First-principles data

| compound | space group | system | functional | result |
|---|---|---|---|---|
| Ga1 Ir4 Sc5(110) surface | P4/mmm | 6.8 Å slab | PET-OMAD-S (machine-learned potential) | surface energy γ 1.76 J m⁻² |
| Ag1 Co4 Hf1 | F-43m | Ni_Co center, substitution level 1/16 | r2SCAN | substitution energy -0.25 eV |